DFT results

With DFT (LDA), we obtain for fluorite CaF2 (strained +3.38% in shear between [110] and [001]) a frequency of the lowest Γ-point optical mode (negative values denote imaginary frequencies) of 266.4 1/cm.
With DFT (PBEsol), we obtain for LiYCu4 (F-43m) a formation energy of -0.2 eV per atom.
Calculations on Hf3GeO8 (I-42m) with AM05 yield a volume of 11 A^3/atom.
With vdW-DF, we obtain for HgP2 (P6_3/mmc) a formation energy of -0.1 eV per atom.
Calculations on MgScNO (P4/mmm) (at 10 GPa) with DFT (r2SCAN) yield a volume of 10 A^3/atom.
Experiment gives Nb2Pt (P42/mnm) a band gap of 0 eV (a metal, no gap). With HISS+SOC, we obtain for Nb2Pt (I4/mcm) a calculated band gap of 0.0 eV.
Calculations on TiAl5 (P6322) with MS2 (remark: doubtful: it includes the strain energy of another functional's geometry) yield a formation energy of -0.2 eV per atom.
Calculations on Sr2NiCu (R3m) with DFT (PBEsol) yield a bulk elastic modulus of 27 GPa.
With DFT (r2SCAN), we obtain for Tl2ThSnS4 (P2/m) a volume of 28 A^3/atom.
Calculations on Li2BaTiO4 (I-42m) (uniaxial [001] strain of +1.5%, laterally clamped) with DFT (r2SCAN) (remark: without LO-TO splitting) yield a highest optical phonon frequency at Γ of 723 1/cm.
With MACE-MPA-0 (machine-learned potential), we obtain for Ni3PdIn8 (Pm-3m) a shear modulus (VRH average) of 32.00 GPa, an E_VRH of 83.09 GPa, an ω_max(Γ) of the simulation cell of 168.1 1/cm, a mixing enthalpy with respect to Fm-3m PdIn2 and Fm-3m NiIn2 of 1.928 meV per atom, a Poisson's ratio (Hill) of 0.298 and a longitudinal sound speed in the polycrystalline material of 3.743 km s⁻¹.
With DFT (r2SCAN), we obtain for ZrPt8 (I4/mmm) a volume of 16 A^3/atom.
Calculations on GeH3Cl (Cmc2_1) (under 1.5 GPa pressure) with r2SCAN+D3(BJ) yield a frequency of the lowest Γ-point optical mode (negative values denote imaginary frequencies) of 56.11 1/cm.
Calculations on FeRu3Pt4 (I4/mmm) with PBEsol+DMFT (remark: not the ground state) yield a highest long-lived on-site d-electron moment in the paramagnetic (PM) phase of 2.634 μB and a largest instantaneous d-electron local moment of 2.843 μB.
Calculations on Au2SnTe3 (Cmc2_1) with SCAN+rVV10 (remark: doubtful: the cells may differ in a second way, such as a distortion that only some of them made, so their differences needn't come from the stated change) yield a volume of 31 A^3/atom.
With DFT (PBEsol), we obtain for LiAgPb2I6 (R3) (at 8 GPa) a calculated minimum direct band gap of 2.309 eV.
With DFT (r2SCAN), we obtain for Hg2Zn2Se3S (C2) a harmonic average of the effective mass of holes over crystal directions of 0.154 m_e, an ω_max(Γ) of the simulation cell of 299.1 1/cm and a mixing enthalpy with respect to I-42d HgZnS2 and I-42d HgZnSe2 of 3.109 meV per atom.
With DFT (r2SCAN), we obtain for NaIrF6 (R-3) (+3% uniaxial strain along [1-100]) (remark: doubtful: two programs disagree under PBEsol) a volume of 15 A^3/atom.
Calculations on Nb4Co3Ir (I4/mmm) (-4.5% uniaxial strain along [110], other dimensions held) with DFT (r2SCAN) yield a frequency of the lowest Γ-point optical mode (negative values denote imaginary frequencies) of 55.81 1/cm.
Calculations on Cs2PtH4 (I4/mmm) with DFT (PBEsol) yield a volume of 23 A^3/atom.
Calculations on ordered In0.5Al0.25Ga0.25As0.5Sb0.5 (Pm) (+3% (001) biaxial strain) with optB88-vdW yield a frequency of the lowest Γ-point optical mode (negative values denote imaginary frequencies) of 35.17 1/cm.
Calculations on Sr6HfO8 (Fm-3m) with DFT (PBEsol) yield a Poisson's ratio (Hill) of 0.240, a longitudinal sound speed in the polycrystalline material of 5.628 km s⁻¹, an aggregate shear-wave velocity VS of 3.292 km s⁻¹ and a ΘD (elastic) of 422.8 K.
Calculations on Ga2AlBN4 (P-42m) (+1.5% (001) biaxial strain) with hybrid DFT (HSE06) yield a calculated minimum direct band gap of 4.196 eV.
With CHGNet 0.3.0 (machine-learned potential), we obtain for ordered Ba0.5Sr0.5CaOTe (P3m1) (+2.4% (0001) biaxial strain) a strain energy of 5.151 meV per atom and an average in-plane normal stress (+ tensile, − compressive) of 1.101 GPa.